Simulation summary

A neutral Ge-site vacancy in CaCoNiGe₂ in I4̄m2 (25-atom cell, from the pure elements) was studied in PET-OMat-S (machine-learned potential), where its formation energy equals 2.40 eV. A neutral Pt-on-Sn antisite in Sn₂PtSe₆ in P3̄1m (27-atom cell, from the pure elements) was studied in DFT-HSE06 (remark: doubtful: it includes the strain energy of another functional's geometry), where its formation energy equals -0.29 eV.